Task: estimate the PBEsol+DMFT result for In substituting for Al in MoCuAl2 (P4/mmm) (6.25% In).
Answer: maximum long-time d-shell magnetic moment in the paramagnetic phase 0.372 Bohr magnetons and highest instantaneous on-site magnetic moment of the d electrons 1.725 Bohr magnetons

Task: estimate the PBEsol+DMFT result for a Hf-for-Fe substitution in cubic SrFeO$_3$ (1 of 7 replaced).
Answer: maximum long-time d-shell magnetic moment in the paramagnetic phase 3.733 Bohr magnetons and highest instantaneous on-site magnetic moment of the d electrons 3.889 Bohr magnetons

Q: What does PBEsol+DMFT give for Ti4AuN3 (P63/mmc)?
A: The maximum long-time d-shell magnetic moment in the paramagnetic phase is 0.079 Bohr magnetons and the highest instantaneous on-site magnetic moment of the d electrons is 1.527 Bohr magnetons.

Task: estimate the PBEsol+DMFT result for a neutral Mn-on-Ge antisite defect in YMnGeO$_5$ (P$\bar{1}$, no. 2) (periodic cell with 32 atoms).
Answer: maximum long-time d-shell magnetic moment in the paramagnetic phase 3.902 Bohr magnetons and highest instantaneous on-site magnetic moment of the d electrons 3.984 Bohr magnetons

Task: estimate the PBEsol+DMFT result for a Pb-for-Ga substitution in Cr$_2$GaC MAX phase (25% Pb-doped).
Answer: maximum long-time d-shell magnetic moment in the paramagnetic phase 0.506 Bohr magnetons and highest instantaneous on-site magnetic moment of the d electrons 2.007 Bohr magnetons

Q: What does PBEsol+DMFT give for RuCuCo$_2$Al$_4$ (I4/mmm, no. 139)?
A: The maximum long-time d-shell magnetic moment in the paramagnetic phase is 0.129 Bohr magnetons and the highest instantaneous on-site magnetic moment of the d electrons is 1.363 Bohr magnetons.

Task: estimate the PBEsol+DMFT result for CrPt (P4/mmm, no. 123).
Answer: maximum long-time d-shell magnetic moment in the paramagnetic phase 1.545 Bohr magnetons, highest instantaneous on-site magnetic moment of the d electrons 2.558 Bohr magnetons and quasiparticle mass renormalization 2.820

Task: estimate the PBEsol+DMFT result for HfCoNiGa (F$\bar{4}$3m, no. 216).
Answer: maximum long-time d-shell magnetic moment in the paramagnetic phase 0.493 Bohr magnetons, highest instantaneous on-site magnetic moment of the d electrons 1.462 Bohr magnetons and quasiparticle mass renormalization 1.661

Q: What does PBEsol+DMFT give for a neutral Ir-on-Co antisite defect (next to 4 Si) in IrCo$_3$Si$_2$ (Pmc2$_1$, no. 26) (periodic cell with 24 atoms)?
A: The maximum long-time d-shell magnetic moment in the paramagnetic phase is 0.437 Bohr magnetons and the highest instantaneous on-site magnetic moment of the d electrons is 1.448 Bohr magnetons.

Q: What does PBEsol+DMFT give for a neutral Zr-on-Al antisite (14-fold site) in ZrFe4Al8 (C2/m) (26-atom cell)?
A: The maximum long-time d-shell magnetic moment in the paramagnetic phase is 1.025 Bohr magnetons and the highest instantaneous on-site magnetic moment of the d electrons is 1.919 Bohr magnetons.

Q: What does PBEsol+DMFT give for a (001) slab of MnTiF$_6$ (Fm$\bar{3}$m, no. 225) (4.0 Å slab)?
A: The maximum long-time d-shell magnetic moment in the paramagnetic phase is 4.908 Bohr magnetons and the highest instantaneous on-site magnetic moment of the d electrons is 4.917 Bohr magnetons.

Q: What does PBEsol+DMFT give for a neutral In vacancy (site 2 of 2) in NiIn$_2$Te$_4$ (I$\bar{4}$, no. 82) (periodic cell with 35 atoms)?
A: The maximum long-time d-shell magnetic moment in the paramagnetic phase is 0.560 Bohr magnetons and the highest instantaneous on-site magnetic moment of the d electrons is 1.043 Bohr magnetons.

Task: estimate the PBEsol+DMFT result for a (110)-oriented slab of TiMnIrZn (approximately 8 Å thick).
Answer: maximum long-time d-shell magnetic moment in the paramagnetic phase 3.452 Bohr magnetons and highest instantaneous on-site magnetic moment of the d electrons 3.602 Bohr magnetons

Q: What does PBEsol+DMFT give for an O-for-B substitution in CrB-type NiB (12.5% O-doped)?
A: The maximum long-time d-shell magnetic moment in the paramagnetic phase is 0.050 Bohr magnetons and the highest instantaneous on-site magnetic moment of the d electrons is 1.066 Bohr magnetons.

Q: What does PBEsol+DMFT give for a P-for-N substitution in Ba$_3$FeN$_3$ (P6$_3$/m, no. 176) (1 of 12 replaced)?
A: The maximum long-time d-shell magnetic moment in the paramagnetic phase is 2.244 Bohr magnetons and the highest instantaneous on-site magnetic moment of the d electrons is 2.586 Bohr magnetons.

Q: What does PBEsol+DMFT give for a vanadium-for-Ta substitution in TaWSSe$_3$ (P$\bar{6}$m2, no. 187) (1 of 6 replaced)?
A: The maximum long-time d-shell magnetic moment in the paramagnetic phase is 1.339 Bohr magnetons and the highest instantaneous on-site magnetic moment of the d electrons is 2.137 Bohr magnetons.